Q: What does PBEsol give for trigonal MgMn₃Se₂Te₂ [P3m1]?
A: The ΔE_f is -0.24 eV/atom.

Q: What does rMS-RPBEl give for trigonal Ge₃SSe₂Te₃ [P3m1] (remark: doubtful: it includes the strain energy of another functional's geometry)?
A: The ΔE_f is 0.04 eV/atom.

Q: What does HSE06 give for rock-salt HgS [Fm3̄m]?
A: The ΔE_f is -0.02 eV/atom.
Experimentally, HgS (phase not stated) has a formation enthalpy of -58.2 kJ/mol (298 K).

Task: estimate the SevenNet-l3i5+D3(BJ) (machine-learned potential) result for K2Au2TiSe4 [C222].
Answer: ΔE_f -0.85 eV/atom